Calculated properties

Task: estimate the HSE06-D3(BJ)//r²SCAN+rVV10 result for the reaction O-H* + NbF5 → O-NbF4* + HF (first ligand exchange) on hydroxylated m-HfO2(-111) (2.3 terminal OH nm⁻², 2.3 bridging OH nm⁻²) (1.31 nm² cell).
Answer: theoretical gap of the thin slab with its surface states (before the step) 5.93 eV, highest occupied level of the slab (before the step, relative to vacuum) -7.76 eV, lowest unoccupied level of the slab (before the step, relative to vacuum) -1.83 eV, theoretical gap of the thin slab with its surface states (at the transition state) 4.83 eV, theoretical gap of the thin slab with its surface states (after the step, with any gaseous product gone) 5.00 eV and highest occupied level of the slab (after the step, with any gaseous product gone, relative to vacuum) -8.34 eV

Task: estimate the optB86b-vdW on r²SCAN geometries result for diffusion of Ti-site Cr via Ti vacancies in Ti2CN [I41/amd] (an ordered alloy) (remark: not checked against measurements).
Answer: solute-vacancy binding energy (positive if they attract) 0.16 eV

Task: estimate the r²SCAN ΔSCF on r²SCAN+rVV10 geometries result for a surface Ti atom (bonded to H and 8 Si, and to C of the adsorbate; level with the adsorbate-free surface's top heavy atom) beside intact adsorbed Ta(NtBu)(NEt2)3 on clean C54-TiSi2(001) (coverage 0.64 per nm²) (remark: its lab check passed, but had no case like this; the thin slab distorts; the surface is metastable, as it has a lower form; partly dissociated, with a bond stretched by over 18%; its calibration, in a metal, may not carry over; at best metastable, as a reacted form is lower; a bond of the surface opens).
Answer: core-level Ti 2p3/2 binding energy (from the Fermi level, calibrated to one measured line) 453.74 eV

Q: What does rev-vdW-DF2 give for the reaction RhCp(CO)2* → Rh(CO)2* + (Cp)* on Rh(111) precovered with 7.6 CO per nm² (1.57 nm² cell) (remark: DFT didn't follow the whole path)?
A: The Rh-C distance in the transition state (breaking bond) is 2.75 Å, the magnitude of the transition state's imaginary frequency (rigid slab) is 171 cm-1, the net Bader charge on the adsorbate in the transition state is 0.02 e and the zero-point correction to the forward barrier is -0.06 eV.

Q: What does r²SCAN+rVV10 give for lone cadmium atom on a free-standing one-layer 1H-WSe2 membrane with a small pore of two neighbouring missing Se columns (at its deepest site)?
A: The distance from the sheet's mid-plane is 2.03 Å, the Bader charge of Cd is 0.36 e, the Hirshfeld moment of Cd is 0.00 μB, the net spin moment is 0.0 μB, the shortest Cd-W distance is 2.74 Å and the shortest Cd-Se distance is 2.77 Å.

Q: What does LDA on r²SCAN+rVV10 geometries give for an isolated slab with 6 metal-atom layers built from bulk ferroelectric Pca21 ZrO2 in the (001) orientation (polar axis c, with 1 × (O replaced by 2 Cl) on each face per 27 Å² cell, faces named by its polarization as cut) (remark: not checked against measurements; the film left that phase as it relaxed, and what it became depends on the search; rough, as the bare film leaves this phase)?
A: The energy change from the bare film (per O replaced by 2 Cl, taking up HCl and giving off H2O, negative if favorable) is -1.377 eV.

Q: What does harmonic transition-state theory on r²SCAN+rVV10//rev-vdW-DF2 give for the reaction IrCp(CO)2* → Ir(cyclo[CCHCHCHCH])(CO)2* + H* on Ir(211) precovered with 7.7 CO per nm² (1.82 nm² cell) (remark: the same calculation in rev-vdW-DF2 missed its lab check on clean surfaces' barriers; may be too fast, as any rise to the separated fragments isn't counted)?
A: The log10 of the reaction probability per collision from the gas (300 °C, if the layer doesn't block it) is 0.0.

Q: What does DFT-r2SCAN give for grain-boundary diffusion of B along the Σ11 (113)[1-10] symmetric tilt boundary of fcc Cu (remark: this method missed its lab check)?
A: The activation energy including any defect formation (along [1-10]) is 1.70 eV, the activation energy including any defect formation (along [33-2]) is 1.70 eV, the activation energy in the easiest direction minus the bulk's is 0.74 eV and the activation energy in the easiest direction minus the bulk's, plus the segregation energy is -0.45 eV.

Task: estimate the DD-RSH-CAM result for a Cr substitutional on Al (CrAl) in ordered AlSb0.75As0.25 [P-43m] (an ordered alloy).
Answer: distance from the Cr atom to its nearest neighbour, As (charge 0) 2.54 Å, displacement of the Cr atom from the lattice site (charge 0) 0.21 Å, distance from the Cr atom to its nearest neighbour, As (charge -1) 2.57 Å and displacement of the Cr atom from the lattice site (charge -1) 0.18 Å

Task: estimate the DFT-PBEsol result for iron diffusion along the CSL heterointerface of Cu(111) and β-phase Si3N4(0001) (matched at 9:1 surface cells, rotated by 0°, Si3N4 strained by -0.3% and -0.3%) (remark: the same calculation in r2SCAN missed its lab check; an idealized interface; may depend on the cell's width).
Answer: migration barrier of the Fe interstitial or interstitialcy (along [-101]) 2.22 eV and migration barrier of the Fe interstitial or interstitialcy (along [1-21]) 2.22 eV

Task: estimate the harmonic transition-state theory on optB88-vdW//rev-vdW-DF2 result for the bond-breaking step MoO2Cl2* → MoO2Cl* + Cl* on aluminum-precovered molybdenum (110), 14.3 Al nm⁻² (1.12 nm² cell) (remark: the same calculation in rev-vdW-DF2 missed its lab check on clean surfaces' barriers; it may split as it lands; may be too fast, as any rise to the separated fragments isn't counted).
Answer: log10 of the forward rate constant in s⁻¹ (200 °C) 10.5, log10 of the forward rate constant in s⁻¹ (300 °C) 10.9 and log10 of the forward rate constant in s⁻¹ (400 °C) 11.2

Task: estimate the r²SCAN+rVV10 on rev-vdW-DF2 geometries result for an ordered monolayer of the sulfonic acid C18H38O3S (R-SO3H → RSO3* + ½ H2, R = octadecyl) on clean Ag(111) (4.63 molecules per nm², 1 per cell) (remark: not checked against measurements).
Answer: reaction energy per molecule (from the uncoated surface and the gas, negative if favourable) -2.61 eV and work function of the uncoated surface 4.53 eV

Q: What does PBEsol on r²SCAN geometries give for interstitial F (0.6 Å outside the electrode's outer plane; nearest its centre are F at 0.0 Å, Ti at 2.0 Å and Ti at 2.1 Å) in a stack of monoclinic HfO2(010) slab contacted on both sides by TiN(001), with a surplus of 7.5 O atoms nm⁻² (remark: atoms' shifts narrowly missed their lab check; one small model of the interface; includes a wider rearrangement of the stack; atoms move off their sites)?
A: The initial-state O 1s binding-energy shift caused by the defect (one atom 3.2 Å from the defect's centre) is 0.14 eV, the initial-state N 1s binding-energy shift caused by the defect (one atom 3.2 Å from the defect's centre) is -0.10 eV, the initial-state O 1s binding-energy shift caused by the defect (one atom 3.3 Å from the defect's centre) is 0.25 eV and the initial-state N 1s binding-energy shift caused by the defect (one atom 3.4 Å from the defect's centre) is 0.13 eV.

Task: estimate the r²SCAN+rVV10 result for the band of the rock of CH3 bonded to N (mixed with the antisymmetric deformation of CH3 bonded to N; the highest in wavenumber of 3 such; 3 modes per cell) at the reacting site after the step O-H* + Hf(NMe2)4 → O-Hf(NMe2)3* + HNMe2 on β-Si3N4(0001) with 6.0 OH and 6.0 NH per nm² (1.5 nm² cell) (remark: such values missed their lab check in r2SCAN+rVV10; the product may have lower forms).
Answer: harmonic wavenumber (intensity-weighted mean) 1284 cm-1

Task: estimate the transition-state theory on r²SCAN+rVV10 result for the etch step (*GeH)(*Si)2SiH + Cl2(g) → (*Si)2SiHCl + *GeHCl (Cl2 breaking the Si-Ge dimer bond) on (2×1) Si0.5Ge0.5(100) with one hydrogen atom chemisorbed on each atom of the surface dimers (at the Si that starts bonded to H at 1.49, Si at 2.35, Si at 2.36 and Ge at 2.46 Å, whose 2.46 Å bond breaks, 1.22 nm² cell) (remark: this method missed its lab check on barriers; a lower path may exist; for an etchant aimed at that atom, though a free one may go elsewhere; one random arrangement of the alloy).
Answer: log10 of the rate of crossing the barrier in s⁻¹ (from the gas at 1 Torr, per free site, 25 °C) 1.1, log10 of the rate of crossing the barrier in s⁻¹ (from the gas at 1 Torr, per free site, 250 °C) 1.9, log10 of the rate of crossing the barrier in s⁻¹ (from the gas at 1 Torr, per free site, 600 °C) 2.5, log10 of the rate constant of crossing the barrier in s⁻¹ (from the adsorbed state, 25 °C) 6.7, log10 of the rate constant of crossing the barrier in s⁻¹ (from the adsorbed state, 250 °C) 9.2 and log10 of the rate constant of crossing the barrier in s⁻¹ (from the adsorbed state, 600 °C) 10.5

Task: estimate the ωB97M-V/SMD//B3LYP-D4 result for Ge-Si bond oxidation by H2O2 + NH3 in water (SiGe, cluster model Ge(SiH3)(OH)2-SiH3) (3 further explicit waters, etchant at 1 mol/L, its parts already together, multistep oxidation) (remark: this method missed its lab check; ωB97M-V's barriers for Ge and SiGe are far above those from measured etch rates).
Answer: Gibbs energy barrier at 25 °C (largest rise from the reactants or any minimum reached first) 47.9 kJ/mol and log10 of the Eyring rate per bond in s⁻¹ (25 °C, 1 mol/L of preassociated etchant) 4.4

Q: What does HISS give for interstitial hydrogen close to the interface of o-Hf0.5Zr0.5O2(100) with amorphous Al2O3 (1.4 Å into the orthorhombic Hf0.5Zr0.5O2 from interface 1, bonded to 1 O + 1 Zr at charge +1, bonded to 2 Hf + 1 Zr at charge -2, Fermi level at the VBM of orthorhombic Hf0.5Zr0.5O2, against H2 molecules) (remark: one site in one model; the H stays a proton, with its electrons on the stack's own atoms; not checked against measurements)?
A: The formation energy (charge 0) is 2.55 eV.

Q: What does RPBE give for Sn at the Ru(0001)/O-terminated α-quartz SiO2(0001) coincidence interface (one solute atom per 0.82 nm², matched at 13:4 surface cells, rotated by 13.9°, SiO2 strained by -0.9% and -0.9%) (remark: not checked against measurements; an idealized interface, with no sites tried inside the SiO2)?
A: The segregation energy from a substitutional site in bulk Ru (negative if bound) (most stable site) is -1.30 eV.

Task: estimate the binary-encounter-Bethe (BEB) theory on G0W0 levels//ωB97X-D3(BJ) result for gaseous PCl2(NEtMe) (name: dichloro(ethylmethylamino)phosphine) (remark: not checked against measurements).
Answer: electron energy at the peak of the ionization cross section 70 eV

Task: estimate the HSE06-D3(BJ)//r²SCAN+rVV10 result for the reaction O-Fe(iPr-amd)* + H2O → O-Fe(OH)* + HiPr-amd (co-reactant's ligand exchange; following O-H* + Fe(iPr-amd)2 → O-Fe(iPr-amd)* + HiPr-amd; the grafted Fe is bonded to one O and one OH of the surface; iPr-amd = N,N'-diisopropylacetamidinato) on α-cristobalite SiO2(101) with single silanols (one OH per surface Si) at 4.9 per nm² (1.63 nm² cell) (remark: not checked against measurements).
Answer: adsorption energy before reaction (negative if bound) -0.79 eV, reaction energy (from the separated reactants to the separated products) 0.81 eV, reaction energy (from the separated reactants to the separated products, at the best site found) 0.40 eV, reaction energy (from the separated reactants to the adsorbed products, before desorption) -0.99 eV and desorption energy of the gaseous product 1.81 eV

Q: What does r²SCAN + T-matrix give for interstitial Zn in alpha-Al2O3 [R-3c] (charge +2) (remark: not checked against measurements; the defect's scattering is probably a little low; a charged defect's resonance can depend on the cell's size)?
A: The lowest resonant phonon-scattering frequency (sharp or broad, from the scattering phase shifts) is 4.4 THz.

Task: estimate the rev-vdW-DF2//r²SCAN+rVV10 result for the reaction Al* + 3 F* + 2 THF(g) → AlF3(THF)2(g) at the added Al atom (originally bonded to 5 F) on defective α-AlF3(01-12) surface with one AlF3 added as an ad-unit (1.92 nm² cell) (remark: not checked against measurements).
Answer: overall reaction energy per atom removed 0.59 eV

Q: What does LAK with a full core hole on r²SCAN geometries give for an O atom (neighbours Ga at 1.86 Å (which has 4 O), In at 2.14 Å (5 O), In at 2.17 Å (5 O); 2.06 Å from the defect) at an O vacancy (charge +2; the missing O was bonded to 3 In; nearest metals In at 2.0 Å, In at 2.3 Å, In at 2.4 Å, Ga at 3.1 Å and Ga at 3.4 Å) in amorphous In-Ga-Zn oxide (In:Ga:Zn = 3:2:1) (1 eV broadening, energy scale calibrated to ZnO's measured peak) (remark: not checked against measurements; a learned potential made the glass)?
A: The peak cross-section of the O K-edge absorption (1st of 3 peaks) is 0.97 Mb, the peak cross-section of the O K-edge absorption (2nd of 3 peaks) is 0.61 Mb and the peak cross-section of the O K-edge absorption (3rd of 3 peaks) is 0.41 Mb.

Task: estimate the DFT-HSE06 result for diffusion of Al-site In via Al vacancies in B3 AlAs (path: the lowest for long-range travel, charge -3) (remark: not checked against measurements).
Answer: migration barrier 1.94 eV

Task: estimate the rev-vdW-DF2 result for Ta–Cl bond cleavage in TaCl* on Al-terminated Al3Ta(110) precovered to 8.6 C per nm² (1.4 nm² cell) (remark: the layer has a lower arrangement that the search missed; the saddle has no imaginary mode on a rigid slab; the surface itself rearranges; may include a further rebuilding of the surface).
Answer: Ta-Cl distance in the transition state (breaking bond) 3.14 Å and zero-point correction to the forward barrier -0.01 eV

Q: What does r²SCAN molecular dynamics give for the Te primary knock-on atom (PKA) in Sb2Te3 (tetradymite structure, bonded to 3 Sb, 140-atom cell at 0 K, at r2SCAN+rVV10's lattice, kicked about 3° off the line of one of its bonds, towards that neighbour, 3° from pointing at a bonded neighbour, 53° from the c axis, on a line that passes 0.2 Å from the Sb atom 3.0 Å ahead, one trajectory after a recoil of 35.7 eV) (remark: may depend on the cell's size, as an interstitial ended nearer an image of its vacancy; a replacement chain ran right across the periodic cell, so a large crystal's damage may differ)?
A: The number of vacant Sb sites left is 0.00, the number of vacant Te sites left is 1, the number of atoms left out of place (interstitial, shifted or on another element's site) is 5, the number of atoms that took a like atom's site is 1 and the final distance of the struck atom from its site is 1.0 Å.

Q: What does PBEsol (partly with r²SCAN force constants) + T-matrix and Boltzmann transport give for a W substitutional on Ga (WGa) in α-Ga2O3 (charge +3, no free-carrier scattering, 1e20 defects/cm³, averaged over directions) (remark: the same calculation in r2SCAN missed its lab check on dopants that give free carriers)?
A: The lattice thermal conductivity at 300 K (with only the defect's mass change) is 13.2 W/(m K).

Q: What does DD-r²SCAN give for F at an interstitial site (F_{i}) in bixbyite In2O3 [Ia-3] (net spin 1 μB at charge 0 and 0 μB at charge -1)?
A: The transition level above valence band (0/-1) is 1.55 eV and the transition level below conduction band (0/-1) is 1.97 eV.

Q: What does DFT-PBEsol give for Co substituting for Ni at the Σ3 (111)[1-10] symmetric tilt grain boundary in CsCl-type NiAl (3.52 solute atoms per nm²) (remark: the functionals differ on the solute's moment)?
A: The magnetic moment of the Co solute is 0.00 μB.

Q: What does rev-vdW-DF2 give for Al(N(CH3)2)(Me-amd) adsorbed on Al-terminated Ni2Al3(10-11) (Me-amd: N,N'-dimethylacetamidinate)?
A: The work function change on adsorption (one adsorbate per 1.93 nm²) is -0.24 eV and the highest harmonic wavenumber of the adsorbate is 3002 cm-1.

Task: estimate the LAK on r²SCAN geometries result for an In atom (bonded to 5 O; 2.93 Å from the defect) at an O vacancy with one H 4.3 Å away (charge +1; as H on metal; the missing O was bonded to 1 In and 2 Ga; the metals nearest to the vacant site are Ga at 1.9 Å, In at 2.0 Å, Ga at 2.3 Å, In at 2.9 Å and Ga at 3.5 Å) in amorphous In-Ga oxide (In:Ga = 1:2) (remark: such values missed their lab check, which had only other elements; a learned potential made the glass).
Answer: quadrupole coupling C_Q of ¹¹⁵In 265 MHz

Task: estimate the DFT-HSE06 result for a near-interface H interstitial at coherently strained In0.5Ga0.5As on InP(001) (3.1 Å into the In0.5Ga0.5As from interface 1, bonded to 1 As at charge +1, bonded to 1 Ga at charge -1, Fermi level at the VBM of In0.5Ga0.5As, against H2 molecules) (remark: one site in one model; not checked against measurements).
Answer: formation energy (charge +1) 0.61 eV, formation energy (charge 0) 1.71 eV and formation energy (charge -1) 2.10 eV